DFT results

Crystal; Space group; Case; Theory; Remark; Result; experiment
gallium zinc oxide (amorphous, 1 Ga per 5 Zn); -; O atom (bonded to 4 Zn at 1.97 to 1.98 Å), defect-free, quenched sample 7; LAK on r2SCAN geometries; "such values missed their lab check; a learned potential made the glass"; ¹⁷O C_Q -1.70 MHz; -
H₂O₂* decomposition to OOH* + H* over Ir(111) in the presence of coadsorbed ethylcyclopentadienyl (EtCp) at 1.9 nm⁻²; -; 1.61 nm² cell; rev-vdW-DF2; "this method missed its lab check on clean surfaces' barriers; it binds differently on the clean surface; the clean surface's cell may differ in width"; ΔETS relative to the clean surface (gas-phase reference for both) -0.24 eV; -
hydroxylated (1̄11) face of monoclinic-phase HfO₂ with singly coordinated OH at 2.3 nm⁻² and bridging OH at 2.3 nm⁻²; -; band of the Si-O stretch of O bonded to Hf and Si (one mode per cell) at the reacting site after the step O-H* + SiH3(NSi2H6) → O-SiH3* + disilazane, 1.3 nm² cell; DFT (PBEsol); the product may have lower forms; average length of the bonds undergoing the stretching vibration 1.652 angstrom; -
wurtzite GaN; -; beryllium-beryllium pair (Be_Ga–Be_Ga), charge -1, spin 1/2, about Cs symmetry, nucleus: N with 1 Be at 1.83 Å and 3 Ga at 1.93 Å, 2.76 Å from the atom with the most spin; r2SCAN on HSE06 geometries; -; "CQ(¹⁴N) -0.69 MHz; spin density integrated over the atom's Voronoi cell 0.067 electrons"; -
C; Fd3̄m; nitrogen at an interstitial site, net spin 0 μB at charge +1 and 1 μB at charge 0; HISS; such barriers missed their lab check, and real ones can be far lower; hole capture barrier from Marcus theory (initial charge state 0) 1.42 eV; -
amorphous In-Ga oxide (In:Ga = 2:1); -; "O atom (bonded to 2 In and 2 Ga; 3.63 Å from the defect) at an O vacancy (charge +2; the missing O was bonded to 3 In; nearest metals In at 1.8 Å, In at 2.1 Å, In at 2.5 Å, In at 3.3 Å and Ga at 3.3 Å)"; LAK on r2SCAN geometries; "such values missed their lab check; a learned potential made the glass; includes a lasting rearrangement of the glass"; ¹⁷O C_Q -3.35 MHz; -
HfSiO₄; I4₁/amd; substitutional nickel impurity at the silicon site; r2SCAN with HSE06 band edges; "less sure for a partly filled d or f shell; the host's gap may be too narrow; this method missed its lab check"; "(+/0) charge transition level above the VBM 1.05 eV; donor ionization energy (+/0) 6.19 eV; acceptor ionization energy (0/−) 1.83 eV; (0/−) charge transition level below the CBM 5.41 eV; (−/2−) charge transition level above the VBM 3.84 eV; (−/2−) charge transition level below the CBM 3.40 eV"; -
hexagonal La₂O₃; P3̄m1; oxygen-yttrium pair (Oᵢ–Y_La), charge 0, at a 6-fold site of O, C1 symmetry, local vibrational mode: the only one, mainly a stretch of O-O; r2SCAN meta-GGA; its lab check passed, but had no case like this; "wave number within the harmonic approximation 928 cm-1; ω_harm (¹⁶O→¹⁸O at defect O) 901 cm-1; ω_harm (¹⁶O → ¹⁸O at an O 1.46 Å from the defect O) 902 cm-1"; -
Pt; Fm-3m; (335) surface, unreconstructed, vicinal to (111); r2SCAN+rVV10 on rescaled PBEsol geometries; "not checked against measurements; run without spin, though a magnetic state lies lower"; surface energy γ 2.19 J m-2; Pt (Fm-3m): mean surface energy 2.28 J/m² (polycrystal)
amorphous In₂O₃ (a-In₂O₃); -; "O atom (bonded to 4 In; 3.10 Å from the defect) at an O vacancy holding one H (charge +1; as H on metal; the missing O was bonded to 4 In; nearest metals In at 2.0 Å, In at 2.1 Å, In at 2.2 Å, In at 2.9 Å and In at 3.5 Å)"; r2SCAN meta-GGA; "not checked against measurements; a learned potential made the glass; without the cell's charged background, about 0.2 eV higher per unit of positive charge; with the core hole its sign may differ"; "O 1s binding energy shift in the initial-state approximation, relative to the O mean in the pristine film 0.21 eV; O 1s BE shift (initial state only, same atom, defective minus pristine) -0.01 eV"; -
nitrided SiO₂/4H-SiC(112̄0); -; "Si atom (bonded to 1 H at 1.43 Å and 3 O at 1.61 to 1.63 Å; bonded to the added H; 1.5 Å into the amorphous SiO2 from the interface) at interstitial H (charge -1; 2.4 Å into the amorphous SiO2 from the interface) in a stack"; HSE06 ΔSCF; "atoms' shifts narrowly missed their lab check; one small model of the interface; the frozen core made Si's shifts 12% too large in test molecules"; Si 2p core-level shift relative to the same atom in the defect-free structure -0.62 eV; -
clean Ge(001)-2×1, strained by −3.0% in its plane; -; neutral Pb atom on Ge's site, 1.20 nm² cell; HSE06-D3(BJ)//r2SCAN+rVV10; r2SCAN+rVV10 missed its lab check; "E(top layer) − E(layer 9) -1.30 eV; third-layer segregation energy between the dimer rows, referenced to the ninth layer, negative if favourable -0.27 eV; energy change on moving the atom from the ninth to the fourth layer, between dimer rows -0.19 eV; ΔE(9→6), negative when favorable -0.01 eV"; -
F⁻-mediated splitting of GaCl₂(H₂O)-NHGa(OH)₂(H₂O) (GaN model cluster) at its Ga–N bond under aqueous conditions; -; 3 further explicit waters, etchant at 1 mol/L, a path on which the metal first binds the new group; ωB97M-V/SMD//B3LYP-D4; "this method missed its lab check; the metal has fewer neighbors than in many solids, so may react far more easily than its film; the metal may hold too few waters; ωB97M-V's barriers on metals are below measured ones; forms with a further bridge, which can be much lower, were left out"; "ΔG‡(25 °C, largest rise from reactants or any earlier minimum) 54.7 kJ/mol; log10 of the Eyring rate constant per bond (s⁻¹) at 25 °C and 1 M etchant 3.2"; -
amorphous oxide with a metal composition of In:Ga:Zn = 1:1:2; -; "In atom (bonded to 5 O; to 6 O without the defect; 2.95 Å from the defect) at interstitial H (charge -1; as a hydroxyl; nearest metals Zn at 2.5 Å, Zn at 2.6 Å, Ga at 2.7 Å, In at 2.9 Å and Zn at 3.0 Å)"; LAK on r2SCAN geometries; "such values missed their lab check, which had only other elements; a learned potential made the glass; metals trap two of the electrons, and in HSE06 such forms are almost never as stable as charge +1; includes a lasting rearrangement of the glass"; C_Q (e²qQ/h) of ¹¹⁵In -237 MHz; -
amorphous oxide with a metal composition of In:Ga:Zn = 1:4:1; -; Zn atom (bonded to 4 O at 1.92 to 2.05 Å), defect-free, quenched sample 6; r2SCAN with semicore states; "such values missed their lab check; a learned potential made the glass"; ⁶⁷Zn NMR quadrupolar coupling parameter C_Q 23.9 MHz; -
amorphous oxide with a metal composition of In:Ga:Zn = 2:3:1; -; "Ga atom (bonded to 4 O; 3.92 Å from the defect) at interstitial H (charge -1; as a hydroxyl; nearest metals In at 2.6 Å, In at 2.7 Å, In at 2.7 Å, In at 2.8 Å and In at 2.9 Å)"; HSE06 on r2SCAN geometries; "such values missed their lab check; a learned potential made the glass; it may ionize in a larger cell; metals trap two of the electrons, and in HSE06 such forms are almost never as stable as charge +1; includes a lasting rearrangement of the glass"; gallium-71 quadrupolar coupling C_Q -13.0 MHz; -
bare bixbyite Y2O3(111); -; ligand transfer O* + COF2 → O-COF* + F*, which hands F to a top Y atom (originally bonded to 5 O), 1.94 nm² cell; rev-vdW-DF2//r2SCAN+rVV10; "not checked against measurements; a higher saddle may lie on the way; the saddle covers only a later part of the step; the saddle covers only part of the step"; reverse activation energy 1.34 eV; -
3C-SiC; F4̄3m; substitutional indium impurity at the carbon site, charge +1, 2 unpaired electrons; DFT (PBEsol); rough, as its electronic state depends on the k-points; "d_In–Si (3 nearest Si) 2.33 angstrom; In–Si stretching force constant for the 3 nearest Si neighbors 12.4 eV/Å²; interatomic distance r(In–Si) to the 4th closest Si atom 2.34 angstrom; bond-stretching force constant k between In and its 4th closest Si atom 11.3 eV/Å²"; -
TaBr₅* + H* → TaBr₄* + HBr* step on Al-terminated Al₃Ta(110) bearing a H precoverage of 17.2 atoms per nm²; -; 1.4 nm² cell; RPBE//rev-vdW-DF2; "the surface itself rearranges; the layer rearranges into a higher form than its reference, and a lower one may exist; it may split as it lands; the barrier may be too high, as the path starts above the reactants' lowest state; close to its periodic image, so may depend on the cell's size; the search may have missed a lower arrangement of the layer; may include a further rebuilding of the surface; the path's real top is probably higher; only an estimate, as no saddle converged"; activation energy relative to the separately adsorbed reactants 3.61 eV; -
Ru in the core of the Σ13 (320)[001] STGB in FCC Cu; -; substituting for Cu, 4.34 solute atoms per nm²; r2SCAN meta-GGA; the functionals differ on the solute's moment; moment on the Ru solute atom 1.12 μ_B; -
Al(CH3CH(CH2)CH3)2Cp adsorbed on Al/Cu-terminated η2-CuAl(001) (axes b < c < a); -; -; r2SCAN+rVV10//rev-vdW-DF2; "the same calculation in rev-vdW-DF2 missed its lab check on binding energies; an adsorbate's ring lies on the surface, and has nearly left its metal"; "harmonic free energy of adsorption at 10 Pa and 200 °C -0.24 eV; harmonic free energy of adsorption at 10 Pa and 300 °C 0.10 eV; harmonic free energy of adsorption at 10 Pa and 400 °C 0.44 eV"; -
outward hopping of H atoms at the RuAl(110) surface with Al/Ru termination; -; the most weakly bound atom of an adsorbed layer of 10.5 H atoms/nm² (8 per cell), with the others left on the surface, from its most stable site 2.15 to 4.3 Å deep to that up to 2.15 Å deep, no tunneling; r2SCAN+rVV10 + harmonic transition-state theory on rescaled rev-vdW-DF2 geometries and vibrations; "not checked against measurements; the slab may have a lower magnetic state"; "decimal logarithm of the rate constant k in reciprocal seconds at 200 °C 11.5; decimal logarithm of the rate constant k in reciprocal seconds at 300 °C 11.8; decimal logarithm of the rate constant k in reciprocal seconds at 400 °C 12.0"; -
wurtzite AlN; P6₃mc; vacancy-lithium pair (Vac_N–Li_Al), charge +2, spin 1/2, about Cs symmetry, nucleus: N with 3 Al at 1.88 to 1.90 Å and 1 Li at 2.20 Å, with the most spin; DD-PBE0 on HSE06 geometries; -; "¹⁴N Fermi contact hyperfine constant 18.4 MHz; dipolar hyperfine coupling T of ¹⁴N (A∥ = A_iso + 2T) 33.2 MHz; CQ(¹⁴N) 5.36 MHz; spin density integrated over the atom's Voronoi cell 0.704 electrons"; -
As at the Σ5 (310)/[001] symmetric tilt GB in body-centred cubic Mo; -; substituting for Mo 2.1 Å from the boundary plane, one solute atom per 0.78 nm²; r2SCAN meta-GGA; this method missed its lab check; ΔE_seg (bulk Mo substitutional reference, negative = exothermic segregation) -0.45 eV; -